DFT results

Crystal  Symmetry  Case  Method  Nearest-neighbour Rh–Se distance, charge state 0 [Å]  Rh displacement from the ideal lattice site, charge state 0 [Å]
rhombohedral Bi2Se3  R-3m, rhombohedral  substitutional Rh impurity at the Bi site  HSE  2.51  0.34